{"formula": "Li2ZnGeSe4", "sg": "Pc, #7", "case": "Cd_Li center (site 1 of 2), sublattice concentration 1/8", "xc": "r2SCAN+rVV10", "ΔE_sub [eV]": 2.18}
{"formula": "Ag6InAl", "sg": "P4/mmm", "case": "Pt substituting for Ag (next to 8 Ag, 2 Al and 2 In), 1 in 24", "xc": "SevenNet-0 (machine-learned potential)", "ΔE_sub [eV]": -0.89}
{"formula": "scandium(III) selenide (Sc2Se3)", "sg": "R-3m, #166", "case": "Br_Se center (6-fold site), sublattice concentration 1/21", "xc": "rVV10", "ΔE_sub [eV]": 0.64}
{"formula": "Ca6PdAu5", "sg": "C2/m, #12", "case": "Ba_Ca center (next to 6 Au and 2 Pd), sublattice concentration 1/18", "xc": "PET-MAD-S 1.6 (machine-learned potential)", "ΔE_sub [eV]": 0.40}
{"formula": "Hf2ZrTaSi2", "sg": "Fmm2, #42", "case": "Nb_Hf center, sublattice concentration 1/12", "xc": "r2SCAN", "ΔE_sub [eV]": 0.29}
{"formula": "delafossite PdCoO2", "case": "Ru_Pd center, sublattice concentration 1/7", "xc": "r2SCAN+rVV10", "ΔE_sub [eV]": 0.93}
{"formula": "Cd2SeTe", "sg": "Pmc21", "case": "Sb substituting for Se, 1 in 8", "xc": "r2SCAN+D3(BJ)-ATM", "remark": "doubtful: it includes the strain energy of another functional's geometry", "ΔE_sub [eV]": 2.28}
{"formula": "IrPtSi", "sg": "F-43m, #216", "case": "Bi_Si center, sublattice concentration 1/8", "xc": "PBEsol", "ΔE_sub [eV]": 4.55}
{"formula": "InAl3B2As6", "sg": "P1, #1", "case": "Ge_B center (site 1 of 2), sublattice concentration 1/4", "xc": "r2SCAN", "ΔE_sub [eV]": -1.06}
{"formula": "Ca2FeSbO6", "sg": "P21/c", "case": "Mn substituting for Fe, 1 in 4", "xc": "HSE06", "remark": "not the ground state", "ΔE_sub [eV]": -0.11}
{"formula": "BaNiSnGe2", "sg": "I4mm, #107", "case": "Pt_Ni center, sublattice concentration 1/5", "xc": "PET-OMat-S (machine-learned potential)", "ΔE_sub [eV]": -1.05}
{"formula": "tetradymite-type Bi2Se2Te", "case": "As_Bi center, sublattice concentration 1/14", "xc": "BEEF-vdW", "remark": "doubtful: it includes the strain energy of another functional's geometry", "ΔE_sub [eV]": 0.79}
{"formula": "Sc2NbSi2", "sg": "P4/mbm, #127", "case": "W_Sc center, sublattice concentration 1/12", "xc": "TM", "remark": "doubtful: it includes the strain energy of another functional's geometry", "ΔE_sub [eV]": 0.80}
{"formula": "TaSnSe2", "sg": "P-6m2, #187", "case": "Sb_Sn center, sublattice concentration 1/9", "xc": "r2SCAN", "remark": "doubtful", "ΔE_sub [eV]": 0.21}
{"formula": "iridium dioxide (IrO2)", "sg": "P42/mnm, #136", "case": "Mn_Ir center, sublattice concentration 1/8", "xc": "TM", "remark": "doubtful: it includes the strain energy of another functional's geometry", "ΔE_sub [eV]": -2.81}
{"formula": "Zr3FeSi3", "sg": "C2/m, #12", "case": "Mn_Fe center, sublattice concentration 1/6", "xc": "PET-OMat-S (machine-learned potential)", "ΔE_sub [eV]": 0.24}
{"formula": "NbRh", "sg": "Pmma, #51", "case": "Cu_Rh center (site 1 of 2), sublattice concentration 1/12", "xc": "HSE06", "ΔE_sub [eV]": 1.48}
{"formula": "strontium nickel tungstate (Sr2NiWO6)", "sg": "I4/m, #87", "case": "Cu_Ni center, sublattice concentration 1/4", "xc": "r2SCAN", "remark": "doubtful", "ΔE_sub [eV]": 1.49}
{"formula": "HfCrRuAl", "sg": "F-43m, #216", "case": "Mo_Cr center, sublattice concentration 1/8", "xc": "GAM", "ΔE_sub [eV]": 0.94}
{"formula": "M-type LuTaO4", "sg": "C2/c", "case": "Ru substituting for Lu, 1 in 4", "xc": "r2SCAN+rVV10", "ΔE_sub [eV]": 9.75}
{"formula": "Ga6AlP2As5", "sg": "Cm, #8", "case": "Zn_Ga center (site 6 of 6), sublattice concentration 1/12", "xc": "LDA", "remark": "doubtful: it includes the strain energy of another functional's geometry", "ΔE_sub [eV]": 0.83}
{"formula": "Ba2PdCuN", "sg": "P4/mmm, #123", "case": "Cl_N center, sublattice concentration 1/6", "xc": "HSE06", "ΔE_sub [eV]": -1.49}
{"formula": "Ga5AlNP5", "sg": "Pm", "case": "Cd substituting for Ga (site 4 of 5), 1 in 10", "xc": "PBEsol", "ΔE_sub [eV]": 1.53}
{"formula": "LiRhGa2", "sg": "Fm-3m", "case": "Fe substituting for Rh, 1 in 8", "xc": "r2SCAN", "ΔE_sub [eV]": 1.76}
{"formula": "In4Se3S", "case": "Sb_Se center (site 3 of 3) in a sheet, sublattice concentration 1/12", "xc": "PBEsol", "ΔE_sub [eV]": 2.20}
{"formula": "4H-SnS2", "sg": "P63mc", "case": "Mn substituting for Sn, 1 in 18", "xc": "PBEsol", "remark": "doubtful: it includes the strain energy of another functional's geometry", "ΔE_sub [eV]": -0.39}
{"formula": "LaLuCu2O2Se2", "sg": "P4mm, #99", "case": "P_Se center (site 2 of 2), sublattice concentration 1/8", "xc": "PBEsol", "ΔE_sub [eV]": 0.78}
{"formula": "Pt5InBi", "sg": "P4/mmm, #123", "case": "Cd_Bi center, sublattice concentration 1/4", "xc": "PET-MAD-S 1.6 (machine-learned potential)", "ΔE_sub [eV]": 0.08}
{"formula": "VW2Ge3Si3", "sg": "I4mm, #107", "case": "Al_Ge center (next to 1 Ge, 4 Si, 1 V and 4 W), sublattice concentration 1/12", "xc": "PBEsol", "ΔE_sub [eV]": -0.21}
{"formula": "ZrSn3S5Te3", "sg": "P3m1, #156", "case": "I_S center (site 1 of 5), sublattice concentration 1/15", "xc": "HSE06+D3(BJ)", "ΔE_sub [eV]": 0.07}
{"formula": "Zr5Pb3Sb", "sg": "P63/mcm, #193", "case": "Al_Pb center, sublattice concentration 1/12", "xc": "r2SCAN", "ΔE_sub [eV]": 0.05}
{"formula": "Ba2RuN2", "sg": "I4/mmm, #139", "case": "Lu_Ba center, sublattice concentration 1/10", "xc": "WC", "remark": "doubtful: it includes the strain energy of another functional's geometry", "ΔE_sub [eV]": -0.45}